DFT results

Formula; Symmetry; Case; Functional; Remark; Result
silicon carbide; P6₃mc, No. 186; Ga_Si at the C core of the vacancy-type Frank partial, polytype 4H, Burgers vector b = 1/4[0001], line sense ⟨11-20⟩, fault lying in (0001), best core structure located, defects 12.3 Å apart along the core; DFT (r2SCAN); "this method missed its lab check in Si; the clean core has a lower form, which was corrected for"; "binding energy to the dislocation in charge state -1 (positive = attractive) 0.85 eV; binding energy to the dislocation in charge state 0 (positive = attractive) 1.98 eV"
the reaction Si(CH3)2(N(C(CH3)(NCH3))(CH3))* → Si(CH3)(N(C(CH3)(NCH3))(CH3))* + CH3* on Co(0001); -; -; RPBE//rev-vdW-DF2; not checked against measurements; surface reaction energy ΔE, each adsorbate in its own cell 0.09 eV
SiH2Cl2 adsorbed on AlN(10-10), with one NH2 on each top Al and one H on each top N; -; coverage 1.08 per nm², intact; RPBE-D3//r2SCAN+rVV10; "not checked against measurements; partly dissociated, with a bond stretched by over 18%"; adsorption energy (negative if bound) -0.91 eV
Pb adatom on free-standing single-layer 1H-MoS₂ containing three empty S columns about one ring; -; -; r2SCAN+rVV10; this method missed its lab check; "binding energy at the most stable site, relative to the free atom (positive = bound) 4.46 eV; E_TS − E_free atom for penetration through the sheet -1.73 eV; most favourable site energy per Pb atom relative to bulk Pb -1.36 eV; transition-state energy of through-layer migration, bulk lead as reference 1.37 eV; energy of the most strongly bound site measured from the adatom state on the pristine sheet -3.35 eV; ΔE_TS for passing through the sheet (ref. adatom on pristine sheet) -0.61 eV"
V_Se+O near the a-Al₂O₃/1L-WSe₂ interface; -; z = 1.6 Å into the WSe₂ monolayer, with z = 0 at interface 1; HSE06+D3(BJ); one site in one model; "M_tot (spin) for charge state -1 1 μB; closest-neighbor bond length of the O atom, to Al, charge state -1 1.920 Å; IAO charge of the O atom, charge state -1 -0.80 e; highest Hirshfeld atomic spin density, on W, q = -1 0.21 μB"
β-silicon nitride; -; cadmium at the silicon position, charge 0, spin 1, about Cs symmetry, nucleus: N with 2 Si at 1.64 to 1.66 Å and 1 Cd at 2.03 Å, 3.41 Å from the atom with the most spin, mean of 2 alike; hybrid DFT (HSE06); -; "¹⁴N principal hyperfine coupling constant (smallest in magnitude) -0.01 MHz; principal component of A(¹⁴N) with the second-largest magnitude 0.21 MHz; ¹⁴N HFC tensor principal value of greatest magnitude 4.01 MHz; part of the ¹⁴N hyperfine constant a_iso due to core-electron spin polarization -1.33 MHz"
rearranged form of amorphous Al2O3 with OH, then modified (added HCl: 5.4 per nm²); -; recoil ejection of AlCl3 from the surface, kick along the outward normal to the group AlCl3 as a whole, which has 1 Al-O bond to the surface and whose Al lies 1.57 Å below the highest atom, 1.11 nm² cell at 0 K; DFT (r2SCAN); "not checked against measurements; a learned potential made the glass"; frozen-geometry removal energy E_rem of neutral AlCl₃ 4.45 eV
(2×1)-reconstructed Ge(100) surface with each dimer atom capped by a single Cl; -; etch step (*Ge)2(*GeCl)GeCl + H2O(g) + H2O(g) → (*Ge)2(*GeCl)Ge(OH) + HCl(g) + H2O(g) (H2O replacing Cl, with a second H2O as the proton's relay), periodic slab with a lateral area of 1.28 nm²; rev-vdW-DF2//r2SCAN+rVV10; "r2SCAN+rVV10 missed its lab check on barriers; a higher saddle may lie on the way; a lower path may exist; the saddle may be that of another motion"; ΔE‡_rev (adsorbed products → TS) 0.15 eV
single Mg adatom at a B-type step on Mg(0001); -; -; RPBE; the same calculation in r2SCAN+rVV10 missed its lab check on barriers; "migration barrier on the upper terrace, by hopping 0.013 eV; activation energy for adatom hopping along the foot of the step 0.147 eV; activation energy for hopping down over the step edge, starting at the upper edge 0.059 eV; Ehrlich–Schwoebel barrier for hopping (step-descent saddle energy minus terrace saddle energy) 0.046 eV; energy barrier for an adatom at the upper step edge to descend by exchange with a step-edge atom 0.009 eV; additional step-edge barrier for exchange descent, taken as descent saddle energy minus terrace saddle energy -0.004 eV"
phosphorus-doped GaAs (F-43m) with a dopant concentration of 6.9×10²⁰ atoms/cm³ (3.12% of the arsenic replaced); -; periodically doped with neutral impurities, r2SCAN cell parameters from before doping, excluding SOC; HSE06 on r2SCAN geometries; not checked against measurements; "relative conduction band velocity at E_F assuming one electron per dopant (doped over undoped, with the dopant-array band-folding correction) 0.99; unfolded conduction band (CB) weight at the Fermi level for an electron density equal to the dopant density 100 %; site-projected CB weight on P (at the filling level for 1 electron/dopant) 1.6 %; projected weight of the undoped conduction band on the atom to be replaced, at the level one electron per dopant would reach 1.3 %"
unsupported (-101) nanosheet comprising 8 cationic layers of m-Hf₀.₅Zr₀.₅O₂ (P21/c); -; alternating Hf/Zr layers, coverage of 1 NH₃ per 35 Å² surface cell on each side; one-shot HSE06 on r2SCAN+rVV10 orbitals and geometries; "not checked against measurements; sensitive to the arrangement of H; the k-mesh can miss a band edge"; "ionisation potential averaged over the two faces 6.34 eV; electron affinity averaged over both surfaces 0.95 eV; theoretical band gap (counting any surface states) 5.39 eV"
sinoite (disilicon dinitride oxide); -; carbon at the nitrogen position complexed with carbon at the nitrogen position, charge 0, spin 1, about C1 symmetry, nucleus: Si with 1 O at 1.63 Å, 2 N at 1.72 to 1.73 Å and 1 C at 1.81 Å, 1.81 Å from the atom with the most spin; hybrid DFT (HSE06); the isotropic part lacks core polarization; "isotropic part of the ²⁹Si hyperfine tensor 17.1 MHz; ²⁹Si anisotropic hyperfine parameter b (with A∥ = a + 2b) 0.60 MHz"
hydroxylated (0001) slab of hexagonal La₂O₃ bearing 10.0 OH per square nanometer of surface; -; reaction O-H* + LaCp3 → O-La(C5H5)2* + CpH (first ligand exchange), 1.20 nm² slab cell; transition-state theory on ωB97M-V//r2SCAN+rVV10; "r2SCAN+rVV10 missed its lab check on barriers; a barrierless path may exist; a higher saddle may lie on the way; the products lie above the transition state"; "log10 of the rate constant in s⁻¹ from the adsorbed state at 100 °C 0.9; log10 of the rate constant in s⁻¹ from the adsorbed state at 200 °C 3.3; log10 of the rate constant in s⁻¹ from the adsorbed state at 300 °C 4.9; log10 of the rate constant in s⁻¹ from the adsorbed state at 400 °C 6.0"
Cl on O's site in amorphous In-Ga-Zn oxide (In:Ga:Zn = 1:3:6); -; at an O site originally bonded to Zn at 1.93 Å, Zn at 1.98 Å, Zn at 2.00 Å, Zn at 2.11 Å; HSE06 (relaxed in HSE06); "a learned potential made the glass; not checked against measurements; one site in one model"; Fermi level, counted upwards from the conduction band minimum, at which the ion takes two electrons and parts into a neutral O vacancy and a distant ion (charge +1) 0.49 eV
HfO2; Pca21; C on O's site next to Zr on Hf's site, charge +1, at a 4-fold site of O, C1 symmetry; HSE06 at r2SCAN's lattice; -; C-O bond distance at the defect site 1.424 Å
pre-reaction complex of the gas-phase ligand exchange CoCl₂ + Si₂H₆ → CoHCl + SiH₃SiH₂Cl; -; spin quartet; ωB97X-D3(BJ); -; total spin population on the atoms of the first reactant 2.88
Zn+Hf co-substituted Al₀.₆₇Sc₀.₃₃N in the zinc blende structure (cation site fractions: Zn 4.17%, Hf 4.17%); -; 0 GPa, Al₂₈Sc₁₆Hf₂Zn₂N₄₈ quasirandom supercell, single configuration; DFT-PBEsol; not checked against measurements; a-axis lattice constant 4.562 Å
vanadium disilicide; P6₂22, No. 180; one S atom captured by the V monovacancy, S coordination: 6 Si + 1 V, vacancy E_f included, S ref.: H₂S with H₂ evolved, V ref.: pure element; PBEsol on rescaled r2SCAN geometries; not checked against measurements; "heat of solution without zero-point correction 4.63 eV; solution energy with zero-point vibrational energy (ZPVE) evaluated at the r2SCAN level 4.55 eV"
ordered In₀.₇₅Al₀.₂₅As; P-43m, No. 215; iodine at the arsenic position, alloy with ordered site occupancies; hybrid DFT (HSE06); -; "shortest I–Al bond length, q = +2 2.84 Å; magnitude of the I displacement from its lattice site for defect charge +2 0.01 Å"
bare Au(111); -; ordered monolayer of the amine C18H39N (R-NH2 → RNH2*, R = octadecyl), 3.92 molecules per nm², 2 per cell; rev-vdW-DF2; "not checked against measurements; without the herringbone reconstruction; not every molecule is bonded to the surface"; "reaction energy per molecule relative to the uncoated surface and gas-phase molecules (negative = favorable) -2.01 eV; SAM formation energy per area vs the unfunctionalized surface and gas-phase precursor (favorable when negative) -7.9 eV/nm²"
SnF₃-NHSn(OH)₃ + H₃O⁺ acid hydrolysis reaction (aq, Sn–N cleavage, cluster model of oxidized Sn nitride surface); -; reactants plus 3 explicit H2O, etchant conc. 1 M, hydrolysis route; r2SCAN-D4/SMD//B3LYP-D4; "this method missed its lab check; the metal has fewer neighbors than in many solids, so may react far more easily than its film; the metal may hold too few waters; ωB97M-V's barriers on metals are below measured ones; forms with a further bridge, which can be much lower, were left out"; "activation free energy at 25 °C (largest rise from the reactants or any earlier minimum) 92.3 kJ mol⁻¹; log10 of the Eyring rate constant per bond (s⁻¹) at 25 °C and 1 M etchant -3.4"
polar orthorhombic (Pca21) ZrO₂ with Y on 6.25% of the cation sites and W on 3.12% of the cation sites; -; cell and ions relaxed to zero stress, single Zr₂₉Y₂WO₆₄ SQS cell, single-domain state, 1 along the long axis, 3 along P measured from the fluorite phase; DFT-PBEsol; not checked against measurements; "piezoelectric strain constant d33 -2.7 pm/V; piezoelectric strain constant d31 -3.1 pm/V; piezoelectric strain constant d32 -3.0 pm/V; piezoelectric strain constant d15 -3.2 pm/V; piezoelectric strain constant d24 9.8 pm/V; film piezoelectric modulus d33,f under substrate clamping, along c -4.61 pm/V"
Ru diffusion along the coincidence interface of Rh(111) with Ta-terminated WC-type TaN(0001); -; matched at 16:13 surface cells, rotated by 13.9°, TaN strained by 1.5% and 1.5%; DFT-PBEsol; "the same calculation in r2SCAN missed its lab check; an idealized interface"; "sum of migration energy along [-101] and any defect formation energy 3.31 eV; sum of migration energy along [1-21] and any defect formation energy 3.31 eV"
rhodium silicide; Pnma, No. 62; diffusion of interstitial iodine, kick-out geometry at rest (I replaces Si, which is ejected), at the highest saddle point of 3D diffusion, nearest neighbours 3 Rh + 3 Si, Rh and Si host atoms relaxed off their sites; DFT (r2SCAN); -; "closest I-Rh contact 2.39 Å; closest I-Si contact 2.66 Å; distance from I to the nearest ideal Si lattice site (vacant) 1.06 Å; I displacement from the center of the nearest Rh vacancy 1.3 Å"
zinc-blende gallium arsenide; F-43m, No. 216; silicon at the gallium position complexed with magnesium at the gallium position, energetically preferred configuration in each charge state; DD-r2SCAN; -; "minimum principal component of the elastic dipole tensor for q = 0 (positive = expansive) 1.4 eV; middle principal value of the elastic dipole tensor P_ij at q = 0 (positive = expands the crystal) 1.8 eV; highest principal component of the elastic dipole tensor, P_max (charge state 0, positive for expansion of the host) 2.2 eV"
clean W(110) surface; -; "surface W atom (bonded to 10 W, and to C of the adsorbate; 0.1 Å above the adsorbate-free surface's top heavy atom; one of 3 alike) beside the adsorbed product of the step Co(C5H5)(CO)* → Co(C5H5)* + CO* (earlier: CoCp(CO)2 dissociates at its bond to CO), coverage 0.88 × 10¹⁴ cm⁻²"; RPBE ΔSCF on r2SCAN+rVV10 geometries; "its lab check passed, but had no case like this; the product may have lower forms"; "W 4f7/2 core-level binding energy relative to E_F (calibrated against one experimental peak) 31.20 eV; W 4f7/2 binding energy shift relative to the substrate peak -0.19 eV"
1L AgLaP₂Se₆ (CuInP₂S₆ prototype); -; paraelectric reference structure, lattice constants of the ferroelectric phase; DFT-PBEsol; not checked against measurements; ΔE relative to the polar state 217.22 meV per 10-atom cell
the reaction (CH3)3CNH2* → CH3C(CH2)(CH3)NH2* + H* on Ru(0001) precovered with 5.9 Cl per nm²; -; 1.02 nm² cell; rev-vdW-DF2; -; "d(C–H) at the transition state for the bond being cleaved 1.62 Å; modulus of the imaginary harmonic frequency of the transition structure on a rigid slab 869 cm-1; net Bader charge of the adsorbate at the transition state 0.03 e; ΔZPE‡ (forward) -0.16 eV"
O vacancy with added N near the Al₂O₃/4H-SiC(0001) interface; -; 0.8 Å into a-Al₂O₃ from interface 1, Al₂O₃/4H-SiC(0001) (Si face); hybrid DFT (HSE06); "one site in one model; this method missed its lab check"; isotropic N-14 hyperfine coupling constant of the atom with the largest spin density, charge state 0 30.2 MHz
the product complex of the gas-phase reaction Mo(N(CH3)2)4 + Si(NH2)4 → Mo(N(CH3)2)3(NH2) + Si(NH2)3(N(CH3)2); -; "singlet; second reactant: a molecular model of an amino group; surface modeled: silicon nitride"; ωB97X-D3(BJ); spin-contaminated; "distance between the Mo and N atoms whose bond is broken in the reaction 4.28 Å; Mayer bond order for the molybdenum–nitrogen bond that undergoes cleavage in the reaction 0.00; distance between the Si and N atoms whose bond is broken in the reaction 3.28 Å; Mayer bond order for the silicon–nitrogen bond that undergoes cleavage in the reaction 0.00; r(Mo–N) for the bond made in the reaction 1.97 Å; Mayer bond order of the Mo–N bond formed in the reaction 1.08"
the fourth intermediate in the aqueous cleavage of the Ge-O bond of Ge(OH)F2-OSiH3 (a cluster model of SiGe's oxide) by H2O2 (keeping its O-O bond); -; "3 further explicit waters, etchant at 1 mol/L, associative path; at this point: adduct"; ωB97M-V/SMD//B3LYP-D4; -; "WBI(Ge–O_leaving) 0.34; IAO partial charge of the central Ge 1.77 e; IAO charge q(O) of the leaving atom -0.82 e"
Rh(CH2CHCH2)3 adsorbed on Rh(111) precovered with 5.1 H per nm²; -; 1.57 nm² cell; rev-vdW-DF2; this method missed its lab check on clean surfaces; adsorption energy E_ads (negative = bound) -1.74 eV